| crystal | symmetry | case | experiment | theory | bulk modulus B0 [GPa] |
|---|---|---|---|---|---|
| WAs | P4/nmm, no. 129 | on the lattice of WSi | - | DFT (r2SCAN) | 336 |
| Cu3AsSSe3 | Cm | - | - | PET-OMat-S (machine-learned potential) | 66 |
| HgGaSbTe | R3m, no. 160 | - | - | SG4 | 46 |
| LaAg2Ga2 | I4/mmm, no. 139 | - | - | PET-MAD-S 1.6 (machine-learned potential) | 82 |
| YbCu2 | Fd-3m | - | - | DFT (PBEsol) | 80 |
| InSb | R-3m | - | InSb (zincblende, F-43m): bulk modulus = 46 GPa | vdW-DF-C09 | 56 |
| CsRbH2Cl4 | I422, no. 97 | - | - | MACE-MPA-0 (machine-learned potential) | 14 |
| HgPt5Pd2 | I4/mmm | - | - | MACE-MPA-0 (machine-learned potential) | 188 |